We ran r2SCAN meta-GGA on W on In's site next to interstitial O in InGaZnO4 [P2/m] (Ga and Zn ordered in rows, charge +1, on the In site with 6 O at 2.17 to 2.23 Å) (remark: such values missed their lab check) and found that its initial-state O 1s binding-energy shift from the perfect crystal (one atom 1.0 Å from the defect's centre) is 0.22 eV, its initial-state O 1s binding-energy shift from the perfect crystal (mean over 2 atoms 1.9 Å from the defect's centre, the lower in value of 2 sorts there) is 0.49 eV, its initial-state O 1s binding-energy shift from the perfect crystal (one atom 1.9 Å from the defect's centre, the higher in value of 2 sorts there) is 0.69 eV, its initial-state O 1s binding-energy shift from the perfect crystal (mean over 3 atoms 2.9 Å from the defect's centre) is 0.38 eV, its initial-state O 1s binding-energy shift from the perfect crystal (one atom 3.3 Å from the defect's centre) is -0.41 eV and its initial-state O 1s binding-energy shift from the perfect crystal (mean over 2 atoms 3.6 Å from the defect's centre, the 3rd highest in value of 3 sorts there) is 0.34 eV.
When oxygen-site carbon in rutile SnO$_{2}$ (defect charge of +2) is calculated with r2SCAN meta-GGA (remark: such values missed their lab check), the initial-state O 1s binding-energy shift from the perfect crystal (one atom 2.1 Å from the defect's centre, the lower in value of 2 sorts there) is 0.52 eV, the initial-state O 1s binding-energy shift from the perfect crystal (one atom 2.1 Å from the defect's centre, the higher in value of 2 sorts there) is 2.14 eV, the initial-state O 1s binding-energy shift from the perfect crystal (one atom 2.3 Å from the defect's centre) is 0.10 eV, the initial-state O 1s binding-energy shift from the perfect crystal (one atom 2.6 Å from the defect's centre, the lower in value of 2 sorts there) is 0.70 eV, the initial-state O 1s binding-energy shift from the perfect crystal (one atom 2.6 Å from the defect's centre, the higher in value of 2 sorts there) is 2.58 eV and the initial-state O 1s binding-energy shift from the perfect crystal (one atom 3.4 Å from the defect's centre) is 0.79 eV.
When Cd on Al's site in α-Al2O3 [R-3c] (charge -1) is calculated with r2SCAN meta-GGA (remark: such values missed their lab check), the initial-state O 1s binding-energy shift from the perfect crystal (mean over 3 atoms 2.1 Å from the defect's centre) is -0.78 eV, the initial-state O 1s binding-energy shift from the perfect crystal (mean over 3 atoms 2.3 Å from the defect's centre) is -0.96 eV, the initial-state O 1s binding-energy shift from the perfect crystal (mean over 2 atoms 3.2 Å from the defect's centre) is -0.23 eV and the initial-state O 1s binding-energy shift from the perfect crystal (one atom 4.2 Å from the defect's centre) is -0.60 eV.
When a platinum interstitial defect in low quartz (SiO$_{2}$) (defect charge of 0) is calculated with r2SCAN meta-GGA (remark: such values missed their lab check), the initial-state O 1s binding-energy shift from the perfect crystal (one atom 2.0 Å from the defect's centre) is 0.75 eV, the initial-state O 1s binding-energy shift from the perfect crystal (one atom 2.1 Å from the defect's centre) is 1.61 eV, the initial-state O 1s binding-energy shift from the perfect crystal (one atom 2.9 Å from the defect's centre, the lower in value of 2 sorts there) is -0.58 eV, the initial-state O 1s binding-energy shift from the perfect crystal (one atom 2.9 Å from the defect's centre, the higher in value of 2 sorts there) is 0.05 eV, the initial-state O 1s binding-energy shift from the perfect crystal (one atom 3.0 Å from the defect's centre, the lower in value of 2 sorts there) is 0.18 eV and the initial-state O 1s binding-energy shift from the perfect crystal (one atom 3.0 Å from the defect's centre, the higher in value of 2 sorts there) is 0.31 eV.
We ran r2SCAN meta-GGA on interstitial oxygen paired with interstitial oxygen in c-In$_{2}$O$_{3}$ (defect charge of 0) (remark: such values missed their lab check) and found that its initial-state O 1s binding-energy shift from the perfect crystal (one atom 4.0 Å from the defect's centre, the higher in value of 2 sorts there) is 0.21 eV and its initial-state O 1s binding-energy shift from the perfect crystal (one atom 4.1 Å from the defect's centre) is -0.05 eV.
When oxygen-site sulfur in rock-salt MgO (defect charge of 0) is calculated with r2SCAN meta-GGA (remark: such values missed their lab check), the initial-state O 1s binding-energy shift from the perfect crystal (mean over 10 atoms 3.0 Å from the defect's centre) is -0.06 eV, the initial-state O 1s binding-energy shift from the perfect crystal (one atom 4.2 Å from the defect's centre) is 0.13 eV and the initial-state O 1s binding-energy shift from the perfect crystal (mean over 5 atoms 4.3 Å from the defect's centre) is 0.13 eV.
When the oxygen vacancy paired with zirconium-site aluminum in monoclinic ZrO$_{2}$ (charge state +1, at the O site coordinated by 3 Zr at 2.05–2.16 Å) is calculated with r2SCAN meta-GGA (remark: such values missed their lab check), the initial-state O 1s binding-energy shift from the perfect crystal (one atom 5.0 Å from the defect's centre) is 0.38 eV, the initial-state O 1s binding-energy shift from the perfect crystal (one atom 5.1 Å from the defect's centre) is 0.38 eV and the initial-state O 1s binding-energy shift from the perfect crystal (one atom 5.3 Å from the defect's centre) is 0.48 eV.
When hafnium-site magnesium in ZrHfO$_{4}$ [Pc] (ferroelectric orthorhombic phase with alternating (001) planes of Hf and Zr, q = -2) is calculated with r2SCAN meta-GGA (remark: such values missed their lab check), the initial-state O 1s binding-energy shift from the perfect crystal (one atom 3.6 Å from the defect's centre) is -0.29 eV.
We ran r2SCAN meta-GGA on titanium-site zinc in rutile TiO$_{2}$ [P4$_{2}$/mnm] (defect charge of 0) (remark: such values missed their lab check) and found that its initial-state O 1s binding-energy shift from the perfect crystal (mean over 2 atoms 2.0 Å from the defect's centre, the 3rd highest in value of 3 sorts there) is -0.14 eV, its initial-state O 1s binding-energy shift from the perfect crystal (mean over 2 atoms 2.0 Å from the defect's centre, the 2nd highest in value of 3 sorts there) is -0.02 eV, its initial-state O 1s binding-energy shift from the perfect crystal (one atom 2.0 Å from the defect's centre, the highest in value of 3 sorts there) is 0.05 eV, its initial-state O 1s binding-energy shift from the perfect crystal (one atom 2.9 Å from the defect's centre) is 1.97 eV, its initial-state O 1s binding-energy shift from the perfect crystal (one atom 3.3 Å from the defect's centre, the lower in value of 2 sorts there) is 0.00 eV and its initial-state O 1s binding-energy shift from the perfect crystal (one atom 3.3 Å from the defect's centre, the higher in value of 2 sorts there) is 0.09 eV.
When oxygen-site fluorine in β-Ga$_{2}$O$_{3}$ [C2/m] (charge state +1, at the O site coordinated by 3 Ga at 1.84–1.94 Å) is calculated with r2SCAN meta-GGA (remark: such values missed their lab check), the initial-state O 1s binding-energy shift from the perfect crystal (one atom 2.7 Å from the defect's centre) is 0.67 eV, the initial-state O 1s binding-energy shift from the perfect crystal (mean over 2 atoms 2.8 Å from the defect's centre) is 0.49 eV, the initial-state O 1s binding-energy shift from the perfect crystal (mean over 2 atoms 2.9 Å from the defect's centre, the lower in value of 2 sorts there) is 0.44 eV, the initial-state O 1s binding-energy shift from the perfect crystal (mean over 2 atoms 2.9 Å from the defect's centre, the higher in value of 2 sorts there) is 0.53 eV, the initial-state O 1s binding-energy shift from the perfect crystal (mean over 2 atoms 3.0 Å from the defect's centre, the lower in value of 2 sorts there) is 0.30 eV and the initial-state O 1s binding-energy shift from the perfect crystal (mean over 2 atoms 3.0 Å from the defect's centre, the higher in value of 2 sorts there) is 0.39 eV.
When a hydrogen interstitial defect in baddeleyite-type HfO$_{2}$ (defect charge of -1) is calculated with r2SCAN meta-GGA (remark: such values missed their lab check), the initial-state O 1s binding-energy shift from the perfect crystal (one atom 2.1 Å from the defect's centre) is -0.40 eV, the initial-state O 1s binding-energy shift from the perfect crystal (one atom 2.2 Å from the defect's centre, the 3rd highest in value of 3 sorts there) is -0.52 eV, the initial-state O 1s binding-energy shift from the perfect crystal (one atom 2.2 Å from the defect's centre, the 2nd highest in value of 3 sorts there) is -0.28 eV, the initial-state O 1s binding-energy shift from the perfect crystal (one atom 2.2 Å from the defect's centre, the highest in value of 3 sorts there) is -0.16 eV, the initial-state O 1s binding-energy shift from the perfect crystal (one atom 2.6 Å from the defect's centre) is -0.15 eV and the initial-state O 1s binding-energy shift from the perfect crystal (one atom 2.7 Å from the defect's centre, the lower in value of 2 sorts there) is -0.21 eV.
When Al on La's site in hexagonal La2O3 [P-3m1] (charge 0) is calculated with r2SCAN meta-GGA (remark: such values missed their lab check), the initial-state O 1s binding-energy shift from the perfect crystal (mean over 3 atoms 1.8 Å from the defect's centre, the lower in value of 2 sorts there) is 0.08 eV, the initial-state O 1s binding-energy shift from the perfect crystal (one atom 1.8 Å from the defect's centre, the higher in value of 2 sorts there) is 0.19 eV and the initial-state O 1s binding-energy shift from the perfect crystal (mean over 3 atoms 3.6 Å from the defect's centre) is -0.34 eV.
When a vacancy of O next to a vacancy of Sr in tetragonal SrTiO3 [I4/mcm] (charge 0, on the O site with 2 Ti at 1.96 Å and 4 Sr at 2.67 to 2.85 Å) is calculated with r2SCAN meta-GGA (remark: such values missed their lab check), the initial-state O 1s binding-energy shift from the perfect crystal (mean over 2 atoms 2.4 Å from the defect's centre) is 0.17 eV, the initial-state O 1s binding-energy shift from the perfect crystal (mean over 2 atoms 2.5 Å from the defect's centre) is 0.18 eV, the initial-state O 1s binding-energy shift from the perfect crystal (one atom 3.2 Å from the defect's centre) is 0.16 eV, the initial-state O 1s binding-energy shift from the perfect crystal (one atom 3.4 Å from the defect's centre) is 0.02 eV, the initial-state O 1s binding-energy shift from the perfect crystal (mean over 2 atoms 3.5 Å from the defect's centre, the lower in value of 2 sorts there) is 0.04 eV and the initial-state O 1s binding-energy shift from the perfect crystal (one atom 3.5 Å from the defect's centre, the higher in value of 2 sorts there) is 0.08 eV.
When silicon-site aluminum in sinoite (Si$_{2}$N$_{2}$O) (defect charge of -1) is calculated with r2SCAN meta-GGA (remark: such values missed their lab check), the initial-state O 1s binding-energy shift from the perfect crystal (one atom 1.7 Å from the defect's centre) is -1.75 eV, the initial-state N 1s binding-energy shift from the perfect crystal (mean over 3 atoms 1.8 Å from the defect's centre) is -1.57 eV, the initial-state N 1s binding-energy shift from the perfect crystal (mean over 2 atoms 3.2 Å from the defect's centre) is -0.69 eV, the initial-state O 1s binding-energy shift from the perfect crystal (one atom 3.4 Å from the defect's centre) is -0.67 eV and the initial-state N 1s binding-energy shift from the perfect crystal (one atom 3.5 Å from the defect's centre) is -0.67 eV.
We ran r2SCAN meta-GGA on the yttrium vacancy paired with the oxygen vacancy in cubic Y$_{2}$O$_{3}$ (charge state -1, at the Y site coordinated by 6 O at 2.25–2.33 Å) (remark: such values missed their lab check) and found that its initial-state O 1s binding-energy shift from the perfect crystal (one atom 3.7 Å from the defect's centre, the 2nd highest in value of 3 sorts there) is 0.07 eV and its initial-state O 1s binding-energy shift from the perfect crystal (one atom 3.7 Å from the defect's centre, the highest in value of 3 sorts there) is 0.21 eV.